Computed values

Within PBEsol, CdSb6S8I4 in P-1 is found to have a theoretical widest gap near the Fermi level of 1.184 eV and a theoretical gap between filled and empty levels of 1.184 eV.
Within HSE06, Al substituting for Cu in a sheet of Cu2CrSe4 (1 in 8) (remark: doubtful) is found to have a theoretical widest gap near the Fermi level of 0.501 eV and a theoretical gap between filled and empty levels of 0.478 eV.